Computed values

SiO<sub>2</sub> (space group P1), neutral O monovacancy (site 5 of 8), 24-atom cell by PBE => calculated largest energy gap near the Fermi level 4.713 eV, calculated E<sub>LUMO</sub> − E<sub>HOMO</sub> 4.713 eV; vs experiment: undoped SiO2 (phase not stated): band gap = 9.0 eV (indirect)
CeAgZnAs<sub>2</sub> (space group P3m1), neutral Ag antisite on the As site (4-fold site), 30-atom cell by PBE0 => calculated largest energy gap near the Fermi level 0.806 eV, calculated E<sub>LUMO</sub> − E<sub>HOMO</sub> 0.806 eV, net μ<sub>spin</sub> per cell 6 Bohr magnetons, maximum atom-resolved spin moment 0.987 Bohr magnetons
InAl<sub>2</sub>As<sub>2</sub>P (space group P3m1), neutral In antisite on the P site, 54-atom cell by r²SCANh (remark: doubtful) => calculated largest energy gap near the Fermi level 0.719 eV, calculated E<sub>LUMO</sub> − E<sub>HOMO</sub> 0.719 eV, net μ<sub>spin</sub> per cell 2 Bohr magnetons
B<sub>3</sub>PSb<sub>2</sub> (space group P3m1), Sb-site S (site 1 of 2), under +1% of biaxial strain in the (0001) plane ({111} on the underlying cubic axes), 1 in 8 by PBE => calculated largest energy gap near the Fermi level 0.395 eV, calculated E<sub>LUMO</sub> − E<sub>HOMO</sub> 0.000 eV